DFT (PBEsol) run on antipolar orthorhombic (Pbca) ZrO2 doped with 3.12 cat.% Ni, charge-compensated by oxygen vacancies on 1.56% of the O sites, cell and ions relaxed to zero stress, single Zr31NiO63 SQS cell (remark: not checked against measurements) finished: shortest edge of the pseudocubic cell = 5.018 Å, middle edge of the pseudocubic cell = 5.083 Å, longest edge of the pseudocubic cell = 5.242 Å
r2SCAN+rVV10 run on Ge-doped m-Hf0.5Zr0.5O2 (P21/c), 6.25 cat% Ge, epitaxially strained to the (111) plane of the polar phase at -2% biaxial strain, in its own lowest-energy orientation, single Hf15Zr15Ge2O64 SQS (remark: not checked against measurements; the monoclinic phase is strongly distorted) finished: shortest edge of the pseudocubic cell = 5.032 Å, middle edge of the pseudocubic cell = 5.136 Å, longest edge of the pseudocubic cell = 5.346 Å
HSE06 hybrid DFT run on monoclinic Hf0.5Zr0.5O2 of space group P21/c doped with Y (6.25% of cation sites) and Gd (6.25% of cation sites), compensated by vacancies on 3.12% of O sites, cell and ions relaxed to zero stress, single Hf14Zr14Y2Gd2O62 SQS cell (remark: not checked against measurements) finished: shortest edge of the pseudocubic cell = 5.184 Å, middle edge of the pseudocubic cell = 5.215 Å, longest edge of the pseudocubic cell = 5.339 Å
r2SCAN meta-GGA run on scandium-doped tetragonal Hf0.5Zr0.5O2 (space group P42/nmc) with Sc on 12.5% of its cation sites and compensating vacancies on 3.12% of its O sites, epitaxially strained to the (111) plane of the polar phase at -2% biaxial strain, in its own lowest-energy orientation, single Hf14Zr14Sc4O62 SQS (remark: not checked against measurements; the tetragonal cell is distorted, and is tetragonal only on average) finished: shortest edge of the pseudocubic cell = 5.064 Å, middle edge of the pseudocubic cell = 5.080 Å, longest edge of the pseudocubic cell = 5.155 Å
DFT-LDA run on tetragonal (P42/nmc) ZrO2 with Sm on 12.5% of the cation sites and compensating vacancies on 3.12% of the O sites, stress-free, one quasi-random Zr28Sm4O62 cell (remark: not checked against measurements) finished: shortest edge of the pseudocubic cell = 5.086 Å, middle edge of the pseudocubic cell = 5.091 Å, longest edge of the pseudocubic cell = 5.108 Å
r2SCAN meta-GGA run on antipolar Pbca phase of ZrO2 with 12.5% cation-site Sc and 6.25% anion-site F substitution, cell and ions relaxed to zero stress, single Zr28Sc4O60F4 SQS cell (remark: not checked against measurements) finished: shortest edge of the pseudocubic cell = 5.042 Å, middle edge of the pseudocubic cell = 5.107 Å, longest edge of the pseudocubic cell = 5.261 Å
DFT-LDA run on scandium and niobium co-doped ZrO2, monoclinic P21/c polymorph, 3.12% and 3.12% of cation sites respectively, cell and ions relaxed to zero stress, single Zr30ScNbO64 SQS cell (remark: not checked against measurements) finished: shortest edge of the pseudocubic cell = 5.077 Å, middle edge of the pseudocubic cell = 5.174 Å, longest edge of the pseudocubic cell = 5.233 Å
r2SCAN meta-GGA run on antipolar orthorhombic (Pbca) Hf0.5Zr0.5O2 with Cd on 9.38% of the cation sites and compensating vacancies on 4.69% of the O sites, stress-free, one quasi-random Zr15Hf14Cd3O61 cell (remark: not checked against measurements) finished: shortest edge of the pseudocubic cell = 5.059 Å, middle edge of the pseudocubic cell = 5.128 Å, longest edge of the pseudocubic cell = 5.211 Å
DFT (PBEsol) run on antipolar orthorhombic (Pbca) ZrO2 with Sr on 3.12% of the cation sites and compensating vacancies on 1.56% of the O sites, clamped to the polar phase's (111) plane at +1% biaxial strain, in its own lowest orientation, one quasi-random Zr31SrO63 cell (remark: not checked against measurements) finished: shortest edge of the pseudocubic cell = 5.064 Å, middle edge of the pseudocubic cell = 5.116 Å, longest edge of the pseudocubic cell = 5.285 Å
r2SCAN+rVV10 run on ytterbium-doped tetragonal ZrO2 (space group P42/nmc) with Yb on 18.8% of its cation sites and compensating vacancies on 4.69% of its O sites, cell and ions relaxed to zero stress, single Zr26Yb6O61 SQS cell (remark: not checked against measurements; nearer to cubic than to tetragonal) finished: shortest edge of the pseudocubic cell = 5.127 Å, middle edge of the pseudocubic cell = 5.128 Å, longest edge of the pseudocubic cell = 5.134 Å
r2SCAN meta-GGA run on monoclinic Hf0.5Zr0.5O2 of space group P21/c doped with Gd (6.25% of cation sites) and Ce (3.12% of cation sites), compensated by vacancies on 1.56% of O sites, cell and ions relaxed to zero stress, single Zr15Hf14Gd2CeO63 SQS cell (remark: not checked against measurements) finished: shortest edge of the pseudocubic cell = 5.188 Å, middle edge of the pseudocubic cell = 5.220 Å, longest edge of the pseudocubic cell = 5.360 Å
DFT-LDA run on barium-doped tetragonal ZrO2 (space group P42/nmc) with Ba on 6.25% of its cation sites and compensating vacancies on 3.12% of its O sites, cell and ions relaxed to zero stress, single Zr30Ba2O62 SQS cell (remark: not checked against measurements; the tetragonal cell is distorted, and is tetragonal only on average) finished: shortest edge of the pseudocubic cell = 5.073 Å, middle edge of the pseudocubic cell = 5.089 Å, longest edge of the pseudocubic cell = 5.138 Å